DFT results

With r²SCAN+D3(BJ), we obtain for Cs2PoAt6 [Fm-3m] (remark: doubtful) an orientationally averaged effective hole mass (harmonic average) of 0.761 m0.
With mBEEF, we obtain for KLiNb2O6 [R3] (remark: doubtful) an orientationally averaged effective hole mass (harmonic average) of 1.712 m0.
With PBEsol, we obtain for Ge4S2SeTe [R3m] an orientationally averaged effective hole mass (harmonic average) of 0.170 m0, an isotropic shear modulus μ (Hill approximation) of 30.52 GPa, an E_Hill of 75.86 GPa, an elastic stiffness constant C11 of 117.0 GPa and an elastic stiffness constant C12 of 28.10 GPa.
Calculations on LuZnPO [C2/m] with PBEsol yield an orientationally averaged effective hole mass (harmonic average) of 0.340 m0.
Calculations on Ga3Al2As3Sb2 [Cm] with r²SCAN yield an orientationally averaged effective hole mass (harmonic average) of 0.157 m0.
With TASK, we obtain for Li3NbO4 [Pmn21] (remark: doubtful) an orientationally averaged effective hole mass (harmonic average) of 3.669 m0.
Calculations on SiO2 [Fd-3m] with LAK (remark: doubtful) yield an orientationally averaged effective hole mass (harmonic average) of 1.554 m0.
With HSEsol, we obtain for Li2TiF6 [P-31m] (remark: doubtful) an orientationally averaged effective hole mass (harmonic average) of 2.082 m0.
With OFR2, we obtain for K2Pb2AsSb [P3m1] an orientationally averaged effective hole mass (harmonic average) of 0.415 m0.
Calculations on ZnCdSnGeAs4 [P1] with r²SCAN+rVV10 (remark: doubtful: the gap is so narrow that the bands may be inverted) yield an orientationally averaged effective hole mass (harmonic average) of 0.062 m0.
With r²SCAN, we obtain for Hf2ZrN4 [Cmcm] (remark: doubtful: the gap is so narrow that the bands may be inverted) an orientationally averaged effective hole mass (harmonic average) of 0.733 m0.
With HSE06, we obtain for CaGa2As2O7 [R32] (remark: doubtful) an orientationally averaged effective hole mass (harmonic average) of 1.950 m0.
Calculations on SbTeSe [C2/m] with r²SCAN (remark: doubtful: the gap is so narrow that the bands may be inverted) yield an orientationally averaged effective hole mass (harmonic average) of 0.362 m0.
Calculations on Rb2SrZn2S4 [C2/m] with r²SCAN (remark: doubtful) yield an orientationally averaged effective hole mass (harmonic average) of 1.040 m0.
With r²SCAN, we obtain for LaLuS3 [Pnma] an orientationally averaged effective hole mass (harmonic average) of 0.526 m0.
With PBEsol, we obtain for Ba8SbAs3H4 [I4mm] an orientationally averaged effective hole mass (harmonic average) of 0.318 m0 and an energy of mixing ΔE_mix (reference states: Ba2SbH and Ba2AsH, both in space group P4/nmm) of 5.761 meV per atom.
Calculations on Mg3BN3 [P4/mmm] with optB88-vdW (remark: doubtful: the gap is so narrow that the bands may be inverted) yield an orientationally averaged effective hole mass (harmonic average) of 0.986 m0.
With r²SCAN, we obtain for RbLiWO4 [I-4] (remark: doubtful) an orientationally averaged effective hole mass (harmonic average) of 4.598 m0.
Calculations on CaMoO4 [P4/nbm] with r²SCAN (remark: doubtful) yield an orientationally averaged effective hole mass (harmonic average) of 1.979 m0.
Calculations on SrNiTeO6 [P312] with r²SCAN+rVV10 yield an orientationally averaged effective hole mass (harmonic average) of 3.148 m0.
Calculations on NaAg11Sb4O16 [P2] with HISS yield an orientationally averaged effective hole mass (harmonic average) of 1.988 m0.
With PBEsol, we obtain for Ni6ZnCdO14 [R3] (remark: doubtful) an orientationally averaged effective hole mass (harmonic average) of 6.679 m0.
With r²SCAN, we obtain for Pb3Ti2SnO9 [Cm] an orientationally averaged effective hole mass (harmonic average) of 0.665 m0.
With BEEF-vdW, we obtain for InAl2P2As [I-4m2] an orientationally averaged effective hole mass (harmonic average) of 0.270 m0.
Calculations on Ag4SiGeSe2Te4 [Cm] with r²SCAN (remark: doubtful: the gap is so narrow that the bands may be inverted) yield an orientationally averaged effective hole mass (harmonic average) of 0.618 m0.
Calculations on CsTiTe2 [C2/c] with PBEsol (remark: doubtful: the gap is so narrow that the bands may be inverted) yield an orientationally averaged effective hole mass (harmonic average) of 2.926 m0.
Calculations on a 2D slab of InPbClI2 [Cmcm] (1 layer) with LDA yield an orientationally averaged effective hole mass (harmonic average) of 0.633 m0.
With PBEsol, we obtain for BaSr5ZrO8 [Immm] (remark: doubtful) an orientationally averaged effective hole mass (harmonic average) of 1.003 m0.
Calculations on GaBAl3N5 [Cm] with MS-B86bl (remark: doubtful) yield an orientationally averaged effective hole mass (harmonic average) of 0.825 m0.
With LDA, we obtain for NaHgPS4 [I-4] an orientationally averaged effective hole mass (harmonic average) of 1.352 m0.
With r²SCAN, we obtain for K2AuI2Br3 [P1] (remark: doubtful) an orientationally averaged effective hole mass (harmonic average) of 0.300 m0.
Calculations on Lu2MoO6 [I-42m] with r²SCAN+rVV10 (remark: doubtful) yield an orientationally averaged effective hole mass (harmonic average) of 2.107 m0.